DFT results

## Mo (Im-3m), Cl migration by the interstitial mechanism
RPBE + harmonic transition-state theory on rescaled r2SCAN geometries and vibrations results
remark: not checked against measurements; most of the impurity would be trapped at vacancies, so a measured diffusivity would be lower
log₁₀ D (D in m²/s) at 100 °C: -8.8
log₁₀ D (D in m²/s) at 400 °C: -8.1
log₁₀ D (D in m²/s) at 800 °C: -7.7
apparent activation energy of the diffusion coefficient at 400 °C: 0.12 eV
common logarithm of the diffusion frequency factor D₀ in m²/s at 400 °C: -7.1

## Ru (P63/mmc), I2 stacking fault on (0001), in a short supercell
r2SCAN results
remark: this method missed its lab check on alloys
fault energy per unit area: 663 mJ/m²

## SiO$_2$/GaN structure with polar interfaces, Ga atom (bonded to 3 O at 1.78 to 1.92 Å and 1 N at 1.97 Å; 2.5 Å from the defect's centre; 1.2 Å into the amorphous SiO2 from the interface at the N face (000-1) of GaN) at interstitial H (charge +1; 3.6 Å into the amorphous SiO2 from the interface at the N face (000-1) of GaN) in a stack
r2SCAN ΔSCF on HSE06 geometries results
remark: atoms' shifts narrowly missed their lab check; one small model of the interface
Ga 2p CLS vs. the same atom with the defect absent: 1.25 eV

## lanthanum oxide (La$_2$O$_3$) (No. 164), A-type structure, in tension along [10-10], other stresses relaxed
PBEsol results
true tensile stress σ at ε = 15%: 9.14 GPa
true tensile stress σ at ε = 17.5%: 10.2 GPa
true tensile stress σ at ε = 20%: 11.3 GPa
true tensile stress σ at ε = 22.5%: 12.0 GPa
true tensile stress σ at ε = 23.8%: 12.1 GPa
true tensile stress σ at ε = 25%: 12.1 GPa

## amorphous multicomponent oxide with In, Ga and Zn cations in a mole ratio of 2:1:3, O atom (bonded to 1 In, 1 Ga and 1 Zn; 3.99 Å from the defect) at an O vacancy holding two H (charge 0; as two H on metals; the missing O was bonded to 1 In and 2 Zn; nearest metals Zn at 2.2 Å, In at 2.2 Å, Zn at 2.4 Å, In at 2.9 Å and Zn at 3.2 Å)
r2SCAN results
remark: not checked against measurements; a learned potential made the glass; with the core hole its sign may differ
initial-state contribution to the O 1s binding energy shift from the average over O atoms in the defect-free film: 0.10 eV
initial-state O 1s core-level binding energy shift relative to the same atom in the defect-free structure: 0.05 eV

## the gas-phase reaction ScCl2I → ScCl2 + I
a collision-limit estimate on r2SCAN-D4//PBE0-D3(BJ) results
remark: not checked against measurements
log10 of an upper bound on the high-pressure rate constant in s⁻¹ at 200 °C: -22.8
log10 of an upper bound on the high-pressure rate constant in s⁻¹ at 300 °C: -15.9
log10 of an upper bound on the high-pressure rate constant in s⁻¹ at 400 °C: -11.1

## monoclinic hafnium oxide (No. 14), Hf$_{\mathrm{i}}$, charge state 0
r2SCAN results
remark: such values missed their lab check
initial-state O 1s core-level binding energy shift relative to pristine bulk for an atom 2.1 Å from the defect center (3rd highest value among 3 inequivalent site types at that distance): 0.36 eV
initial-state O 1s core-level shift (ΔBE) from pristine bulk for one atom in the shell 2.1 Å from the defect center, ranked 2nd of the shell's 3 site classes by decreasing value: 0.46 eV
initial-state O 1s ΔBE referenced to the defect-free host (1 atom, distance to defect center 2.1 Å, algebraic maximum over 3 nonequivalent sites at that distance): 0.56 eV
O 1s XPS binding energy shift from the pristine host (initial-state approximation, one atom 2.2 Å away from the defect center): 0.47 eV
O 1s XPS binding energy shift from the pristine host (initial-state approximation, one atom 2.3 Å away from the defect center): 0.46 eV
O 1s XPS binding energy shift from the pristine host (initial-state approximation, one atom 2.7 Å away from the defect center): 0.21 eV

## gas-phase dissociative electron attachment e⁻ + Ti(OMe)4 → Ti(OMe)3⁻ + OCH3
B2GP-PLYP-D3(BJ)//ωB97X-D3(BJ) results
remark: not checked against measurements
thermodynamic threshold (T = 0 K): 4.15 eV